Calculations on the BaTaS3(10-10) surface (P63/mmc) (5.9 Å film) with PBEsol (remark: doubtful) yield a density of states within about 0.2 eV of the Fermi level of 0.338 states/eV per atom. Calculations on a (111) surface slab of AuGa2 (about 14 Å thick, with Sb for the outermost Ga) with PBEsol yield a density of states within about 0.2 eV of the Fermi level of 0.348 states/eV per atom.